Calculated properties

According to PBEsol, TaRuCu2Pt2 (Imm2, No. 44) (remark: doubtful: the cell and its end members may not have kept one structure) has a mixing energy relative to TaRuCu4 and TaRuPt4 in the F-43m structure of -95.43 meV atom⁻¹.
According to HSE06, TaRuCuPt3 (R3m, No. 160) (remark: doubtful: it includes the strain energy of another functional's geometry) has a mixing energy relative to TaRuCu4 and TaRuPt4 in the F-43m structure of -44.33 meV atom⁻¹.